Computed values

amorphous InGaO_x (In/Ga = 1/1), O atom (bonded to 1 In and 2 Ga; 3.22 Å from the defect) at interstitial H (charge +1; as a hydroxyl; nearest metals Ga at 2.4 Å, Ga at 2.5 Å, Ga at 2.5 Å, Ga at 2.6 Å and In at 3.2 Å) by DFT-r2SCAN (remark: such values missed their lab check; a learned potential made the glass) → quadrupole coupling C_Q of ¹⁷O 3.47 MHz, field-gradient asymmetry η 0.51
Hf(NEtMe)4 adsorbed on bare bixbyite Y2O3(111), intact molecule, surface coverage 0.52 nm^-2 by HSE06-D3//r2SCAN+rVV10 (remark: not checked against measurements) → adsorption energy (negative if bound) -3.60 eV
zircon-type hafnium orthosilicate, Ti at the Hf position, charge -2, spin 1, about Cs symmetry, nucleus: Si with 4 O at 1.60 to 1.64 Å, 3.66 Å from the atom with the most spin, mean of 2 alike by r2SCAN on HSE06 geometries → net spin on the atom (in its Voronoi cell) 0.004 electrons
C on Si's site near the interface of SiO2 on Si0.75Ge0.25(001) strained to Si, 1.1 Å into the amorphous SiO2 from interface 1, at a site bonded to 4 O by TASK (remark: one site in one model; shallow levels aren't counted) → stable charge across the gap of Si0.75Ge0.25 0.00 e
H-elimination step cyclo[CCCHCH(O)CHCH]* → cyclo[CCCHCCH(O)CH]* + H* on an Ir(100) slab by optB88-vdW//rev-vdW-DF2 (remark: the same calculation in rev-vdW-DF2 missed its lab check) → activation barrier from the adsorbed reactant 1.50 eV
cleavage of the Ge–Ge bond in Ge(GeH3)(OH)2-GeH3 (Ge cluster model) by HF in aqueous solution, 2 extra explicit H2O, [etchant] = 1 M, direct route, no adduct by PBE0-D3(BJ)/SMD//B3LYP-D4 (remark: this method missed its lab check; the change with temperature is unreliable; ωB97M-V's barriers for Ge and SiGe are far above those from measured etch rates) → log10 of the Eyring rate per bond in s⁻¹ (80 °C, 1 mol/L of etchant) -9.2
SiH2I2* → SiHI2* + H* over Si-terminated CoSi2(111) in the presence of 3.6 CO per nm², lateral cell area: 1.12 nm² by harmonic transition-state theory on r2SCAN+rVV10//rev-vdW-DF2 (remark: the same calculation in rev-vdW-DF2 missed its lab check on clean surfaces' barriers) → log10 of the forward rate constant in s⁻¹ (200 °C) 6.5, log10 of the forward rate constant in s⁻¹ (300 °C) 7.6, log10 of the forward rate constant in s⁻¹ (400 °C) 8.3, log10 of the backward rate constant in s⁻¹ (300 °C, per site at unit coverages) 1.0, log10 of the reaction probability per collision from the gas (300 °C, if the layer doesn't block it) -4.7
shorted capacitor of wurtzite Al0.67Sc0.33N (0001) on Al(111) and under Ru(0001), 8 cation planes thick, ordered alloy with zigzag chains of the rarer cation, fcc Al and hcp Ru strained to fit the film, abrupt single-domain model, at the bottom electrode by TASK on r2SCAN+rVV10 geometries (remark: the same calculation in r2SCAN+rVV10 missed its lab check; an electrode reconstructed; includes any change in the interface's bonding) → change in the electron barrier on polarization switching (pointing away from the electrode minus toward it) 0.00 eV
Me3SiNMe2/bare IrO2(110), intact molecule, surface coverage 0.83 nm^-2 by r2SCAN+rVV10 (remark: distant slab atoms move, so it may depend on the cell's size; the thin slab distorts; at best metastable, as a reacted form is lower in r2SCAN+rVV10) → deformation energy of the surface 0.39 eV, deformation energy of the adsorbate 0.73 eV, interaction energy of the deformed adsorbate and surface -4.07 eV, nonlocal dispersion term of the adsorption energy -0.79 eV
YF3(010) with one added YF3 unit, reaction Y* + 3 F* + 2 CH4(g) → YF(CH3)2(g) + 2 HF(g) at the added Y atom (originally bonded to 6 F), 1.66 nm² cell by HSE06-D3(BJ)//r2SCAN+rVV10 (remark: r2SCAN+rVV10 missed its lab check on which materials etch) → overall reaction energy per atom removed 8.60 eV
Co substituting for Al at the coincidence interface of RuAl(110) with O-terminated α-quartz SiO2(0001), substituting for Al 0.5 Å from the interface plane, one solute atom per 1.26 nm², matched at 10:6 surface cells, rotated by 0°, SiO2 strained by 1.1% and -1% by DFT-r2SCAN (remark: not checked against measurements; an idealized interface, with no sites tried inside the SiO2; the partner has distorted; the host has moments that may be an artifact; the interface was relaxed in a higher electronic state) → segregation energy from a substitutional site in bulk RuAl (negative if bound) 0.18 eV
H/Si(001)-(2×1), H-covered everywhere but the reaction site, reaction In(CH3)3(g) → In(CH3)2* + CH3* (dissociative adsorption) at neighbouring atoms of two dimers in one row (bare Si and bare Si), lateral cell area of 2.36 nm² by r2SCAN+rVV10 → zero-point correction to the reaction energy (from the separated reactants to the product) 0.06 eV
reaction Cu(Me-amd)* → Cu* + Me-amd* on Al/Cu-terminated η2-CuAl(001) (axes b < c < a), Me-amd: N,N'-dimethylacetamidinate by rev-vdW-DF2 (remark: this method puts whole depositions too far uphill) → reaction energy (each species adsorbed separately) -0.32 eV
vanadium diphosphide (VP2) (C2/m), crystal structure from r²SCAN, cell edges b, c, a in order of increasing length by LAK → mean Fermi velocity 3.35 ×10⁵ m/s
melt-quenched amorphous InGaZnO4 (quench rate 270 K/ps), O atom (bonded to 2 In and 1 Ga; 2.72 Å from the defect) at an O vacancy with one H 4.6 Å away (charge +1; as H on metal; the missing O was bonded to 1 In and 3 Zn; the metals nearest to the vacant site are Zn at 1.9 Å, Zn at 2.3 Å, In at 2.6 Å, Zn at 2.9 Å and Ga at 3.2 Å) by LAK on r2SCAN geometries (remark: such values missed their lab check; a learned potential made the glass; includes a lasting rearrangement of the glass) → quadrupole coupling C_Q of ¹⁷O 5.02 MHz
reaction chd* → cyclo[CH2CHCHCHCHCH]* + H* on Ru(0001) precovered with 1.3 PhEt per nm², 1.59 nm² cell, PhEt: ethylbenzene, chd: 1,3-cyclohexadiene by rev-vdW-DF2 (remark: this method missed its lab check on clean surfaces' barriers; any barrier to entering the layer is left out; the top lies below the separated reactants or products) → energy of the transition state relative to the gas-phase reactant -2.04 eV